Relaxed structures from a DFT study of the ligand transfer F* + B(NMe2)3 → NMe2* + BF(NMe2)2, which hands NMe2 to a top Ga atom (originally bonded to 3 F and 2 O) on fluorinated β-Ga2O3(010), with 11.6 F per nm²

They can include metastable forms and reference structures, such as a clean host or a free molecule. Learned potentials proposed many of the starting structures, and made any amorphous part.

A slab (BC6F32Ga48H18N3O56), relaxed in r2SCAN+rVV10 with the first 48 atoms held:
164
Lattice="11.595 0 0 -2.9132 11.8541 0 0 0 27.5" pbc="T T F"
F 0.421 1.846 6.002
F 6.207 1.847 6.006
F 2.45 10.017 6.001
F 8.243 10.016 6
F 1.438 5.93 6.186
F 7.235 5.929 6.186
F 4.337 5.929 6.371
F 10.134 5.93 6.371
Ga 0.072 5.023 7.224
Ga 5.868 5.022 7.224
Ga 2.802 6.839 7.224
Ga 8.6 6.838 7.224
F 1.545 0.019 7.572
F 7.342 0.02 7.572
Ga 1.18 1.976 7.566
Ga 6.975 1.976 7.567
O 1.456 3.825 7.609
F 4.438 3.794 7.647
O 7.253 3.825 7.608
F 10.237 3.793 7.646
O 1.418 8.035 7.608
O 7.216 8.034 7.609
F -1.565 8.067 7.646
F 4.232 8.066 7.645
Ga 1.692 9.885 7.566
Ga 7.489 9.884 7.566
F 1.327 11.842 7.574
F 7.126 11.844 7.573
O 0.003 5.939 8.832
O 2.871 5.923 8.832
O 5.801 5.938 8.832
O 8.669 5.922 8.832
O 2.711 2.022 8.922
O 8.508 2.022 8.923
Ga 2.882 4.02 8.894
Ga 8.68 4.019 8.893
Ga -0.009 7.841 8.893
Ga 5.79 7.84 8.894
O 0.161 9.838 8.921
O 5.959 9.839 8.92
Ga 4.268 1.071 9.055
Ga 10.066 1.071 9.054
O 0.104 1.823 9.086
O 5.9 1.823 9.087
O 2.77 10.037 9.085
O 8.567 10.038 9.085
Ga -1.396 10.79 9.053
Ga 4.402 10.79 9.053
Ga -0.033 4.85 10.323
Ga 5.762 4.854 10.33
Ga 2.906 7.008 10.327
Ga 8.705 7.01 10.322
O 4.155 3.975 10.378
O 9.957 3.97 10.375
O -1.286 7.893 10.371
O 4.513 7.887 10.377
O 1.539 3.849 10.471
O 7.336 3.85 10.472
O 1.334 8.013 10.471
O 7.132 8.011 10.472
O 4.266 0.059 10.589
O 10.061 0.061 10.588
Ga 1.343 1.86 10.562
Ga 7.139 1.859 10.558
Ga 1.533 10.002 10.56
Ga 7.33 10.002 10.559
O -1.389 11.801 10.588
O 4.407 11.799 10.588
Ga 2.985 4.08 11.901
Ga 8.783 4.078 11.889
O 0.06 5.874 11.866
O 5.862 5.866 11.88
O 2.804 5.996 11.874
O 8.606 5.988 11.865
Ga -0.114 7.785 11.885
Ga 5.683 7.778 11.894
O 2.792 2.081 11.99
O 8.59 2.087 11.984
O 0.085 9.777 11.992
O 5.882 9.771 11.985
Ga 4.365 1.081 12.13
Ga 10.163 1.085 12.127
O 0.173 1.961 12.083
O 5.969 1.962 12.076
O 2.705 9.893 12.079
O 8.504 9.905 12.076
Ga -1.486 10.784 12.132
Ga 4.31 10.773 12.126
O 4.204 4.118 13.378
O 10.02 4.115 13.373
Ga 0.059 4.863 13.4
Ga 5.839 4.852 13.42
Ga 2.816 6.992 13.416
Ga 8.614 6.995 13.401
O 4.45 7.744 13.383
O -1.355 7.759 13.354
O 1.614 3.914 13.519
O 7.407 3.908 13.54
O 1.259 7.947 13.545
O 7.066 7.958 13.533
O 1.47 0.017 13.628
O 7.264 0.009 13.616
Ga 1.456 1.923 13.562
Ga 7.249 1.91 13.55
Ga 1.431 9.942 13.56
Ga 7.23 9.952 13.553
O 1.415 11.845 13.623
O 7.218 11.852 13.62
F -0.107 2.146 14.822
F 5.708 2.113 14.795
O 8.674 2.102 14.842
F 2.998 9.721 14.804
F 8.784 9.738 14.804
O 5.807 9.759 14.846
O 2.874 2.11 14.872
Ga 3.142 3.959 14.931
Ga 8.928 3.952 14.878
F 2.799 5.922 14.92
F 8.593 5.912 14.882
F 0.075 5.957 14.89
F 5.921 5.965 14.879
Ga -0.292 7.917 14.877
Ga 5.552 7.909 14.879
O 0.015 9.755 14.869
Ga 4.268 0.913 15.224
Ga 10.061 0.911 15.224
Ga -1.378 10.954 15.232
Ga 4.423 10.956 15.224
F 0.004 0.011 16.095
F 2.884 11.848 16.093
F 2.903 0.005 16.283
F 8.7 0.005 16.276
H 1.448 4.13 16.275
F 4.288 4.066 16.269
F -1.221 7.8 16.362
F 9.649 4.073 16.469
F 4.868 7.782 16.487
H 1.359 7.162 16.84
H 2.483 8.535 16.947
C 1.476 3.85 17.38
H -0.424 5.824 17.443
H 0.609 3.191 17.485
H 2.392 3.288 17.547
C 1.815 7.883 17.524
H 1.015 8.503 17.95
N 1.39 4.996 18.212
H 5.101 6.402 18.349
H 5.671 4.738 18.438
C 0.045 5.52 18.382
N 2.563 7.168 18.53
B 2.577 5.741 18.613
H -0.599 4.754 18.827
H 4.132 8.558 18.801
C 5.076 5.5 18.954
H 0.075 6.381 19.047
H 4.131 2.964 19.101
N 3.714 5.032 19.108
C 3.343 8.048 19.37
C 3.638 3.728 19.719
H 2.7 8.817 19.815
H 2.599 3.442 19.877
H 5.551 5.695 19.925
H 3.806 7.486 20.179
H 4.145 3.73 20.692

A slab (BC6F32Ga48H18N3O56), relaxed in r2SCAN+rVV10 with the first 48 atoms held:
164
Lattice="11.595 0 0 -2.9132 11.8541 0 0 0 27.5" pbc="T T F"
F 0.421 1.846 6.002
F 6.207 1.847 6.006
F 2.45 10.017 6.001
F 8.243 10.016 6
F 1.438 5.93 6.186
F 7.235 5.929 6.186
F 4.337 5.929 6.371
F 10.134 5.93 6.371
Ga 0.072 5.023 7.224
Ga 5.868 5.022 7.224
Ga 2.802 6.839 7.224
Ga 8.6 6.838 7.224
F 1.545 0.019 7.572
F 7.342 0.02 7.572
Ga 1.18 1.976 7.566
Ga 6.975 1.976 7.567
O 1.456 3.825 7.609
F 4.438 3.794 7.647
O 7.253 3.825 7.608
F 10.237 3.793 7.646
O 1.418 8.035 7.608
O 7.216 8.034 7.609
F -1.565 8.067 7.646
F 4.232 8.066 7.645
Ga 1.692 9.885 7.566
Ga 7.489 9.884 7.566
F 1.327 11.842 7.574
F 7.126 11.844 7.573
O 0.003 5.939 8.832
O 2.871 5.923 8.832
O 5.801 5.938 8.832
O 8.669 5.922 8.832
O 2.711 2.022 8.922
O 8.508 2.022 8.923
Ga 2.882 4.02 8.894
Ga 8.68 4.019 8.893
Ga -0.009 7.841 8.893
Ga 5.79 7.84 8.894
O 0.161 9.838 8.921
O 5.959 9.839 8.92
Ga 4.268 1.071 9.055
Ga 10.066 1.071 9.054
O 0.104 1.823 9.086
O 5.9 1.823 9.087
O 2.77 10.037 9.085
O 8.567 10.038 9.085
Ga -1.396 10.79 9.053
Ga 4.402 10.79 9.053
Ga -0.034 4.846 10.317
Ga 5.762 4.851 10.327
Ga 2.906 7.015 10.316
Ga 8.71 7.011 10.321
O 4.158 3.968 10.372
O 9.955 3.969 10.373
O -1.284 7.897 10.375
O 4.514 7.891 10.373
O 1.539 3.846 10.468
O 7.333 3.845 10.472
O 1.338 8.022 10.471
O 7.134 8.009 10.468
O 4.266 0.073 10.606
O 10.065 0.059 10.588
Ga 1.344 1.858 10.562
Ga 7.133 1.854 10.565
Ga 1.53 10.015 10.566
Ga 7.33 10.002 10.559
O -1.394 11.802 10.582
O 4.411 11.798 10.587
O 0.062 5.88 11.85
Ga 2.989 4.073 11.89
Ga 8.779 4.073 11.888
O 5.861 5.862 11.877
O 2.811 5.99 11.854
O 8.605 5.986 11.86
Ga -0.109 7.795 11.893
Ga 5.692 7.775 11.885
O 2.792 2.076 11.995
O 8.59 2.084 11.986
O 0.085 9.787 11.987
O 5.884 9.772 11.982
Ga 10.163 1.082 12.128
O 5.973 1.95 12.09
O 0.169 1.968 12.079
O 2.692 9.93 12.091
O 8.504 9.889 12.076
Ga -1.491 10.78 12.119
Ga 4.313 10.778 12.13
Ga 4.365 1.072 12.177
O 4.213 4.099 13.366
O 10.02 4.116 13.364
Ga 5.844 4.843 13.415
Ga 0.058 4.86 13.372
Ga 2.814 7.012 13.375
Ga 8.611 6.989 13.395
O -1.349 7.734 13.376
O 4.448 7.757 13.353
O 1.616 3.922 13.498
O 7.416 3.913 13.541
O 7.059 7.948 13.524
O 1.258 7.953 13.519
O 1.45 0.013 13.607
O 7.292 -0.001 13.623
Ga 1.451 1.918 13.559
Ga 7.254 1.901 13.566
Ga 7.224 9.942 13.55
Ga 1.431 9.98 13.585
O 7.224 11.843 13.616
O 4.33 0.035 13.716
F 5.744 2.124 14.815
O 8.684 2.107 14.85
F -0.108 2.152 14.813
O -0.014 9.734 14.823
F 2.989 9.697 14.786
F 8.772 9.7 14.818
O 2.824 2.131 14.892
Ga 3.113 3.976 14.893
Ga 8.947 3.954 14.879
F 0.102 5.928 14.862
F 2.815 5.942 14.869
F 8.599 5.921 14.89
F 5.911 5.966 14.875
Ga -0.248 7.89 14.874
Ga 5.519 7.899 14.867
O 5.815 9.738 14.86
Ga 10.07 0.908 15.222
Ga -1.4 10.932 15.197
Ga 4.44 10.939 15.235
Ga 4.258 0.986 15.347
F 11.59 0.005 16.079
F 3.026 11.789 16.139
F 4.227 4.116 16.257
H 1.439 4.159 16.349
F -0.101 11.79 16.258
F 5.848 11.847 16.276
F 4.737 7.766 16.434
F 9.685 4.1 16.464
F -0.848 7.716 16.508
H 4.486 1.677 17.122
H 2.078 5.62 17.167
C 1.458 4.741 17.32
H 0.414 5.04 17.451
H 2.797 1.669 17.709
H 0.804 2.202 17.896
C 3.808 1.655 18.089
H 5.481 6.329 18.1
N 1.948 3.927 18.388
H 5.857 4.631 18.351
H 4.047 0.683 18.526
H 3.272 7.165 18.527
C 1.038 2.862 18.748
B 3.346 3.989 18.766
C 5.375 5.495 18.798
N 4.092 2.739 18.92
N 3.965 5.234 19.026
H 0.086 3.279 19.095
H 6.191 2.531 19.17
C 3.226 6.439 19.347
H 1.461 2.255 19.548
H 2.186 6.197 19.556
H 5.895 5.759 19.728
C 5.266 2.58 19.758
H 3.657 6.918 20.234
H 5.189 1.655 20.337
H 5.341 3.418 20.447

A slab (BC6F32Ga48H18N3O56), relaxed in r2SCAN+rVV10 with the first 48 atoms held:
164
Lattice="11.595 0 0 -2.9132 11.8541 0 0 0 27.5" pbc="T T F"
F 0.421 1.846 6.002
F 6.207 1.847 6.006
F 2.45 10.017 6.001
F 8.243 10.016 6
F 1.438 5.93 6.186
F 7.235 5.929 6.186
F 4.337 5.929 6.371
F 10.134 5.93 6.371
Ga 0.072 5.023 7.224
Ga 5.868 5.022 7.224
Ga 2.802 6.839 7.224
Ga 8.6 6.838 7.224
F 1.545 0.019 7.572
F 7.342 0.02 7.572
Ga 1.18 1.976 7.566
Ga 6.975 1.976 7.567
O 1.456 3.825 7.609
F 4.438 3.794 7.647
O 7.253 3.825 7.608
F 10.237 3.793 7.646
O 1.418 8.035 7.608
O 7.216 8.034 7.609
F -1.565 8.067 7.646
F 4.232 8.066 7.645
Ga 1.692 9.885 7.566
Ga 7.489 9.884 7.566
F 1.327 11.842 7.574
F 7.126 11.844 7.573
O 0.003 5.939 8.832
O 2.871 5.923 8.832
O 5.801 5.938 8.832
O 8.669 5.922 8.832
O 2.711 2.022 8.922
O 8.508 2.022 8.923
Ga 2.882 4.02 8.894
Ga 8.68 4.019 8.893
Ga -0.009 7.841 8.893
Ga 5.79 7.84 8.894
O 0.161 9.838 8.921
O 5.959 9.839 8.92
Ga 4.268 1.071 9.055
Ga 10.066 1.071 9.054
O 0.104 1.823 9.086
O 5.9 1.823 9.087
O 2.77 10.037 9.085
O 8.567 10.038 9.085
Ga -1.396 10.79 9.053
Ga 4.402 10.79 9.053
Ga -0.035 4.85 10.32
Ga 5.764 4.846 10.318
Ga 2.906 7.015 10.319
Ga 8.711 7.011 10.322
O 4.158 3.968 10.37
O 9.956 3.969 10.371
O -1.283 7.898 10.375
O 4.514 7.893 10.375
O 1.539 3.849 10.467
O 7.333 3.842 10.472
O 1.34 8.023 10.472
O 7.134 8.008 10.468
O 4.265 0.075 10.609
O 10.064 0.055 10.585
Ga 1.346 1.856 10.558
Ga 7.133 1.851 10.568
Ga 1.532 10.017 10.568
Ga 7.33 9.999 10.559
O -1.393 11.8 10.584
O 4.412 11.795 10.588
Ga 2.984 4.077 11.882
Ga 8.783 4.068 11.887
O 0.066 5.886 11.85
O 5.863 5.864 11.862
O 2.817 5.994 11.861
O 8.608 5.983 11.859
Ga -0.105 7.801 11.893
Ga 5.689 7.776 11.888
O 2.791 2.081 11.99
O 8.591 2.079 11.985
O 0.088 9.789 11.991
O 5.885 9.766 11.988
Ga 10.161 1.077 12.125
O 5.973 1.945 12.094
O 0.167 1.966 12.07
O 2.693 9.933 12.094
O 8.504 9.886 12.075
Ga -1.49 10.776 12.122
Ga 4.316 10.779 12.135
Ga 4.362 1.072 12.181
O 4.227 4.096 13.357
O 10.031 4.115 13.353
Ga 5.863 4.836 13.386
Ga 0.058 4.883 13.384
Ga 2.813 7.016 13.387
Ga 8.619 6.983 13.396
O -1.348 7.74 13.372
O 4.456 7.742 13.372
Ga 1.435 1.915 13.546
O 1.613 3.935 13.5
O 7.429 3.906 13.526
O 7.064 7.935 13.531
O 1.256 7.956 13.523
O 1.454 0.009 13.608
Ga 7.252 1.894 13.574
Ga 7.231 9.941 13.553
Ga 1.442 9.979 13.597
O 4.389 11.848 13.629
O 7.227 11.844 13.615
O 4.334 0.038 13.728
F 5.742 2.132 14.821
F -0.109 2.154 14.796
Ga 3.117 3.976 14.849
O 0 9.748 14.845
F 2.998 9.686 14.777
F 8.777 9.703 14.813
O 2.803 2.141 14.859
O 8.678 2.106 14.861
Ga 8.966 3.946 14.873
F 0.101 5.945 14.879
F 2.787 5.934 14.876
F 5.887 5.923 14.865
F 8.596 5.906 14.888
Ga -0.262 7.904 14.88
Ga 5.548 7.882 14.876
O 5.829 9.726 14.862
Ga 10.079 0.912 15.222
Ga -1.402 10.939 15.211
Ga 4.472 10.929 15.244
Ga 4.213 0.996 15.342
F 11.589 0.007 16.075
F 3.136 11.751 16.192
F -0.158 11.831 16.3
F 5.902 11.84 16.286
F 3.919 4.134 16.403
F 9.816 4.084 16.401
F 4.89 7.713 16.493
F -0.971 7.751 16.472
H 4.515 1.584 16.977
H 7.146 5.443 16.993
H 6.862 3.7 17.112
C 7.094 4.598 17.689
H 6.98 1.579 18.023
H 3.266 2.139 18.126
H 8.086 4.486 18.137
C 4.258 1.7 18.157
H 3.764 6.141 18.241
H 4.262 0.655 18.469
H 2.151 5.494 18.549
H 5.994 6.955 18.585
N 5.21 2.497 18.747
N 6.064 4.84 18.677
B 4.989 3.953 18.923
C 6.499 1.862 18.968
C 3.142 5.658 18.991
C 6.188 6.145 19.297
N 3.716 4.388 19.389
H 7.153 2.545 19.503
H 6.372 0.95 19.56
H 1.897 3.366 19.738
H 7.204 6.273 19.687
H 3.012 6.337 19.845
H 5.49 6.232 20.127
C 2.842 3.615 20.241
H 3.327 2.691 20.552
H 2.584 4.181 21.144

A slab (C2F31Ga48H6NO56), relaxed in r2SCAN+rVV10 with the first 48 atoms held:
144
Lattice="11.595 0 0 -2.9132 11.8541 0 0 0 27.5" pbc="T T F"
F 0.421 1.846 6.002
F 6.207 1.847 6.006
F 2.45 10.017 6.001
F 8.243 10.016 6
F 1.438 5.93 6.186
F 7.235 5.929 6.186
F 4.337 5.929 6.371
F 10.134 5.93 6.371
Ga 0.072 5.023 7.224
Ga 5.868 5.022 7.224
Ga 2.802 6.839 7.224
Ga 8.6 6.838 7.224
F 1.545 0.019 7.572
F 7.342 0.02 7.572
Ga 1.18 1.976 7.566
Ga 6.975 1.976 7.567
O 1.456 3.825 7.609
F 4.438 3.794 7.647
O 7.253 3.825 7.608
F 10.237 3.793 7.646
O 1.418 8.035 7.608
O 7.216 8.034 7.609
F -1.565 8.067 7.646
F 4.232 8.066 7.645
Ga 1.692 9.885 7.566
Ga 7.489 9.884 7.566
F 1.327 11.842 7.574
F 7.126 11.844 7.573
O 0.003 5.939 8.832
O 2.871 5.923 8.832
O 5.801 5.938 8.832
O 8.669 5.922 8.832
O 2.711 2.022 8.922
O 8.508 2.022 8.923
Ga 2.882 4.02 8.894
Ga 8.68 4.019 8.893
Ga -0.009 7.841 8.893
Ga 5.79 7.84 8.894
O 0.161 9.838 8.921
O 5.959 9.839 8.92
Ga 4.268 1.071 9.055
Ga 10.066 1.071 9.054
O 0.104 1.823 9.086
O 5.9 1.823 9.087
O 2.77 10.037 9.085
O 8.567 10.038 9.085
Ga -1.396 10.79 9.053
Ga 4.402 10.79 9.053
Ga -0.029 4.849 10.322
Ga 5.767 4.853 10.326
Ga 2.905 7.008 10.326
Ga 8.7 7.012 10.321
O 4.162 3.972 10.372
O 9.958 3.975 10.375
O -1.286 7.885 10.374
O 4.509 7.89 10.372
O 1.543 3.846 10.471
O 7.34 3.854 10.47
O 1.331 8.007 10.47
O 7.128 8.015 10.471
O 4.262 0.062 10.592
O 10.066 0.063 10.589
Ga 1.345 1.857 10.563
Ga 7.143 1.856 10.555
Ga 1.529 10.004 10.555
Ga 7.327 10.004 10.563
O -1.395 11.797 10.588
O 4.409 11.797 10.591
Ga 3 4.069 11.893
Ga 8.789 4.088 11.891
O 0.068 5.86 11.871
O 5.863 5.882 11.866
O 2.808 5.979 11.866
O 8.603 6.001 11.87
Ga -0.117 7.773 11.891
Ga 5.672 7.792 11.893
O 2.801 2.081 11.986
O 8.596 2.093 11.977
O 0.075 9.767 11.977
O 5.871 9.779 11.986
Ga 4.373 1.077 12.144
Ga 10.171 1.092 12.125
O 0.182 1.969 12.085
O 5.973 1.964 12.065
O 2.698 9.896 12.065
O 8.489 9.891 12.085
Ga -1.499 10.769 12.125
Ga 4.299 10.783 12.144
O 4.242 4.113 13.366
O 10.027 4.112 13.374
Ga 0.075 4.838 13.399
Ga 5.865 4.883 13.406
Ga 2.807 6.977 13.407
Ga 8.596 7.022 13.399
O -1.356 7.749 13.373
O 4.429 7.748 13.367
Ga 7.259 1.919 13.535
O 1.637 3.891 13.547
O 7.421 3.928 13.527
O 1.251 7.933 13.528
O 7.035 7.969 13.547
Ga 1.413 9.941 13.536
O 1.454 0.001 13.614
O 7.26 0.022 13.629
O 10.132 0.005 13.614
Ga 1.479 1.897 13.566
Ga 7.193 9.963 13.565
O 1.412 11.839 13.629
O 2.925 2.072 14.849
F 5.725 2.125 14.758
O 8.676 2.113 14.838
F -0.088 2.152 14.816
O -0.004 9.747 14.839
F 2.946 9.735 14.759
F 8.759 9.71 14.816
O 5.747 9.789 14.849
Ga 3.183 3.92 14.887
Ga 8.933 3.967 14.878
F 0.087 5.926 14.877
F 2.797 5.89 14.887
F 8.584 5.935 14.876
F 5.875 5.97 14.887
Ga -0.263 7.894 14.877
Ga 5.49 7.94 14.888
Ga 10.078 0.924 15.221
Ga -1.407 10.937 15.22
Ga 4.3 0.848 15.28
Ga 4.371 11.013 15.28
F 11.588 0.003 16.076
F 8.813 0.017 16.296
F -0.144 11.844 16.296
N 5.792 0.004 16.427
F 3.95 4.062 16.453
F 9.573 4.099 16.498
F -0.905 7.761 16.496
F 4.731 7.798 16.457
H 6.884 1.816 16.75
H 1.787 10.046 16.752
C 6.339 1.074 17.323
C 2.332 10.789 17.324
H 5.52 1.561 17.859
H 3.152 10.303 17.861
H 7.015 0.625 18.051
H 1.656 11.238 18.052

A molecule (BC4FH12N2), relaxed in r2SCAN+rVV10:
20
BC4FH12N2
F -0.433 1.336 -1.656
B -0.162 0.5 -0.62
N -1.045 -0.592 -0.433
C -2.359 -0.611 -1.043
C -0.725 -1.815 0.267
H -2.549 0.326 -1.559
H -3.139 -0.756 -0.285
H -2.446 -1.43 -1.767
H 0.335 -1.856 0.507
H -0.956 -2.677 -0.37
H -1.301 -1.931 1.195
N 0.977 0.805 0.167
C 1.194 0.368 1.526
C 2.005 1.706 -0.313
H 0.302 -0.108 1.927
H 1.424 1.231 2.162
H 2.034 -0.334 1.612
H 2.988 1.221 -0.293
H 2.066 2.605 0.312
H 1.791 2.012 -1.335

A slab (BC6F32Ga48H18N3O56), relaxed in r2SCAN+rVV10 with the first 48 atoms held:
164
Lattice="11.595 0 0 -2.9132 11.8541 0 0 0 27.5" pbc="T T F"
F 0.421 1.846 6.002
F 6.207 1.847 6.006
F 2.45 10.017 6.001
F 8.243 10.016 6
F 1.438 5.93 6.186
F 7.235 5.929 6.186
F 4.337 5.929 6.371
F 10.134 5.93 6.371
Ga 0.072 5.023 7.224
Ga 5.868 5.022 7.224
Ga 2.802 6.839 7.224
Ga 8.6 6.838 7.224
F 1.545 0.019 7.572
F 7.342 0.02 7.572
Ga 1.18 1.976 7.566
Ga 6.975 1.976 7.567
O 1.456 3.825 7.609
F 4.438 3.794 7.647
O 7.253 3.825 7.608
F 10.237 3.793 7.646
O 1.418 8.035 7.608
O 7.216 8.034 7.609
F -1.565 8.067 7.646
F 4.232 8.066 7.645
Ga 1.692 9.885 7.566
Ga 7.489 9.884 7.566
F 1.327 11.842 7.574
F 7.126 11.844 7.573
O 0.003 5.939 8.832
O 2.871 5.923 8.832
O 5.801 5.938 8.832
O 8.669 5.922 8.832
O 2.711 2.022 8.922
O 8.508 2.022 8.923
Ga 2.882 4.02 8.894
Ga 8.68 4.019 8.893
Ga -0.009 7.841 8.893
Ga 5.79 7.84 8.894
O 0.161 9.838 8.921
O 5.959 9.839 8.92
Ga 4.268 1.071 9.055
Ga 10.066 1.071 9.054
O 0.104 1.823 9.086
O 5.9 1.823 9.087
O 2.77 10.037 9.085
O 8.567 10.038 9.085
Ga -1.396 10.79 9.053
Ga 4.402 10.79 9.053
Ga -0.029 4.846 10.318
Ga 5.764 4.857 10.331
Ga 2.904 7.01 10.324
Ga 8.701 7.013 10.321
O 4.161 3.975 10.372
O 9.956 3.975 10.374
O -1.287 7.89 10.376
O 4.511 7.889 10.373
O 1.543 3.846 10.466
O 7.339 3.856 10.471
O 1.331 8.009 10.47
O 7.129 8.014 10.472
O 4.264 0.061 10.592
O 10.065 0.062 10.589
Ga 1.347 1.856 10.56
Ga 7.142 1.855 10.554
Ga 1.531 10.004 10.556
Ga 7.329 10.003 10.565
O -1.394 11.796 10.588
O 4.411 11.796 10.591
Ga 2.996 4.07 11.893
Ga 8.783 4.09 11.889
O 0.064 5.865 11.862
O 5.867 5.879 11.876
O 2.807 5.985 11.864
O 8.607 6.004 11.872
Ga -0.119 7.775 11.893
Ga 5.675 7.789 11.892
O 2.803 2.074 11.98
O 8.597 2.093 11.978
O 0.077 9.766 11.982
O 5.874 9.778 11.989
Ga 4.376 1.074 12.148
Ga 10.172 1.091 12.124
O 0.183 1.967 12.082
O 5.976 1.961 12.064
O 2.699 9.897 12.068
O 8.493 9.892 12.089
Ga -1.496 10.771 12.125
Ga 4.301 10.782 12.144
O 4.23 4.117 13.361
O 10.025 4.11 13.368
Ga 0.077 4.828 13.38
Ga 5.853 4.875 13.422
Ga 2.814 6.974 13.407
Ga 8.601 7.024 13.401
O -1.347 7.746 13.39
O 4.433 7.753 13.368
Ga 7.265 1.917 13.533
O 1.641 3.891 13.505
O 7.42 3.931 13.532
O 1.26 7.933 13.535
Ga 1.416 9.945 13.541
O 1.454 0.006 13.612
O 7.271 0.018 13.63
O 10.136 0.006 13.615
Ga 1.489 1.903 13.555
O 7.045 7.978 13.551
Ga 7.195 9.964 13.568
O 1.414 11.84 13.637
F 5.742 2.107 14.744
O 2.932 2.073 14.849
O 8.682 2.117 14.843
F -0.082 2.163 14.813
O -0.005 9.747 14.843
F 2.948 9.737 14.769
F 8.764 9.717 14.832
Ga 3.18 3.92 14.907
Ga 8.934 3.97 14.872
F 0.096 5.908 14.863
F 2.822 5.904 14.905
F 8.602 5.939 14.883
F 5.907 5.993 14.882
Ga -0.235 7.888 14.882
Ga 5.493 7.943 14.886
O 5.751 9.789 14.862
Ga 10.083 0.927 15.218
Ga -1.4 10.946 15.218
Ga 4.309 0.858 15.29
Ga 4.373 11.018 15.285
F -0.002 0.022 16.08
H 1.554 4.173 16.169
F 8.82 0.021 16.298
F 4.311 4.054 16.26
F -0.148 11.849 16.298
N 5.798 0.013 16.434
F 9.593 4.108 16.492
F -0.745 7.718 16.546
F 4.724 7.783 16.459
H 6.884 1.83 16.747
H 1.787 10.061 16.769
H 1.52 2.647 17.108
C 1.343 3.716 17.184
C 6.343 1.089 17.326
H 0.276 3.922 17.305
C 2.329 10.809 17.338
H 2.167 6.356 17.603
H 5.521 1.569 17.859
H 3.144 10.329 17.887
H 7.024 0.642 18.052
H 1.648 11.272 18.053
N 2.138 4.319 18.2
H 4.347 6.065 18.222
C 1.825 5.716 18.43
F 3.336 2.303 18.507
H 0.743 5.841 18.518
B 3.322 3.664 18.653
H 5.956 5.532 18.663
C 4.919 5.592 19.014
N 4.426 4.258 19.298
H 2.294 6.059 19.349
H 6.308 3.34 19.586
H 4.907 6.231 19.905
C 5.344 3.473 20.096
H 4.924 2.492 20.311
H 5.548 3.975 21.049
